DFT results

Calculations on a (010)-oriented surface of ScIn3S6 [P21/m, No. 11] (slab thickness = 3.8 Å) with HSE06 yield a conduction band minimum below the vacuum level of 4.51 eV.
With mBEEF, we obtain for a 2D slab of RuI3 a theoretical largest gap near E_F of 1.574 eV and a theoretical electronic gap between occupied and empty levels of 0.000 eV.
With r2SCAN, we obtain for O_Cl (next to 1 Au) in Cs2CuAuCl6 [I4/mmm, No. 139] (site fraction 1/18) a M_tot per cell of 1 μB and a highest spin magnetic moment among all atomic sites of 0.514 μB.
With HSE06, we obtain for Li_Cd in Cu2CdGeSe4 [Pc, No. 7] (site fraction 1/4) a substitution energy of -0.22 eV.
Calculations on La_Sr (site 1 of 2) in Sr2CuO2ClBr [I4mm, No. 107] (site fraction 1/10) with SCAN+rVV10 (remark: doubtful: it includes the strain energy of another functional's geometry) yield a substitution energy of -1.71 eV.
With PBEsol, we obtain for a (100)-oriented surface of PtPd2Ag6 [C2/m, No. 12] (slab thickness = 4.2 Å) (remark: doubtful) a DOS within ~0.2 eV of E_F of 0.453 states/eV per atom.
Calculations on a (10-10)-oriented surface of YScIr [P-62m, No. 189] (slab thickness = 6.1 Å) with HSE06 yield a DOS within ~0.2 eV of E_F of 0.911 states/eV per atom.
With r2SCAN, we obtain for LaIrO4 [P21/c] a cell volume per atom of 13.2 Å3/atom.
With LDA, we obtain for a (110)-oriented surface of Ba2CdAsBi [Cmc21, No. 36] (slab thickness = 18.3 Å) a VBM depth below vacuum of 2.33 eV.
With MACE-MPA-0 (machine-learned potential), we obtain for Cd4LaGd3Pd8 [Pm-3m, No. 221] a shear modulus (VRH average) of 17.45 GPa, an aggregate Young's modulus Y (VRH) of 48.87 GPa, a highest Γ-point phonon frequency of the simulation cell of 136.4 cm^-1, a Poisson's ratio (Hill) of 0.400, a polycrystalline longitudinal sound velocity of 3.288 km/s and an isotropic aggregate V_S of 1.341 km/s.
With MACE-MPA-0 (machine-learned potential), we obtain for a (110)-oriented surface of M-type GdTaO4 [C2/c, No. 15] (slab thickness = 14.4 Å) a specific surface energy of 1.13 J/m2.
Calculations on a (001)-oriented surface of RhGa4 [P-421c, No. 114] (slab thickness = 9.7 Å) with SCAN (remark: doubtful) yield a DOS within ~0.2 eV of E_F of 0.247 states/eV per atom.